Within rev-vdW-DF2//r²SCAN+rVV10, the etch step (*O)SiF3 + HF(g) + iPrOH(g) → *OH + CH3(CH(CH3)(OH))(g) + SiF4(g) (HF breaking the last Si-O back bond, with iPrOH as the proton's relay; once the site has reacted with 1 HF) on silanol-terminated alpha-quartz SiO2 (0001) surface, 9.7 OH nm⁻², all geminal (lateral cell area of 1.44 nm²) (remark: r2SCAN+rVV10 missed its lab check on barriers) is found to have an activation barrier (from the adsorbed state) of 1.29 eV, a transition-state energy (relative to the separated reactants) of -0.12 eV, a reverse barrier (from the adsorbed products) of 0.64 eV and an overall barrier (largest rise from any state to a later one, desorption included) of 1.29 eV.